First-principles data

cadmium diarsenide [I4_122, no. 98], under biaxial strain of -1% in the (001) plane by r²SCAN -> volume per atom 25.1 Å^3/atom
hafnium zirconium niobium oxide (Hf2ZrNbO8) [Cmmm, no. 65] by LAK (remark: doubtful) -> density of states N(E) averaged over approximately EF ± 0.4 eV 0.306 states/eV per atom
CdZnSe2 [P-4m2], on the lattice of CdZnS2 by GGA-PBE -> minimum optical phonon frequency ω_min at the Γ point (imaginary modes negative) 24.29 cm⁻¹
intermetallic MnFeNi6 [P4/mmm, no. 123] by PW91 -> total magnetic moment per atom 1.23 μB/atom
InGaO3 [I4/mcm], at 6 GPa by PBE0@PBE (remark: doubtful: the pseudopotential, basis or grid may have caused an error) -> calculated band gap 2.45 eV; vs measured: InGaO3 (β-Ga2O3 type, C2/m) at ambient pressure: band gap 3.3 eV (approximate)
magnesium zinc oxide (MgZn2O3) [Cmc2_1, no. 36], under biaxial strain of -1.5% in the (001) plane by rigid-ion Morse (force field) -> volume per atom 11.7 Å^3/atom
thulium manganese nickel phosphide (Tm2Mn3Ni9P7) [P-6, no. 174] by GGA-PBE -> volume per atom 12.3 Å^3/atom
HfGe2TiO8 [Pmm2, no. 25], uniaxial strain ∥ [010]: +3%, transverse dimensions constant by optB88-vdW -> calculated minimum vertical band gap 1.888 eV